DFT results

| formula | space group | system | functional | remark | result | measured |
|---|---|---|---|---|---|---|
| yttrium monoantimonide (YSb) | - | (001) thin film, ≈9 Å thick, Y → Lu substitution at the outermost Y sites | DFT-PBE | - | work function Φ 4.0 eV | - |
| monoclinic ZrHfTi₂O₈ | Pm | - | PW91 | doubtful: it includes the strain energy of another functional's geometry | energy relative to the composition-weighted average of ZrTi₃O₈ and ZrHf₃O₈ in their Pm forms 4.923 meV/atom | - |
| trigonal palladium thiophosphate (Pd₃P₂S₈) | P-3m1 | atomically thin sheet, 1-layer-thick film | DFT-r2SCAN | - | conduction-band effective mass 1.74 mₑ | - |
| hexagonal zirconium(III) nitride (ZrN) | P6₃/mmc | (10-10) face, 11.1 Å thick layer | DFT-PBE | - | surface energy per unit area 2.0 J/m^2 | - |
| tetragonal Hf₂TiCN₂ | I4/mmm | (001) face, 20.6 Å thick layer | DFT (LDA) | - | work function Φ 2.9 eV | - |
| monoclinic GeSiO₄ | P2₁/c | Si_Ge[0] defect, 36-atom host supercell, chemical potentials taken from the elemental phases | DFT-r2SCAN | doubtful: it includes the strain energy of another functional's geometry | defect formation enthalpy ΔH_f -3.0 eV | - |
| SiO2 | I-4 | (110) surface, 18.8 Å film | AM05 | doubtful: it includes the strain energy of another functional's geometry | surface energy per unit area 1.7 J/m^2 | SiO2 (phase not stated): mean surface energy = 0.287 J/m² (surface free energy in vacuo) |
| rhombohedral ScTaC₂ | R-3m | (11-20) face, 9.6 Å thick layer | PET-OMat-S (machine-learned potential) | - | surface energy per unit area 2.9 J/m^2 | - |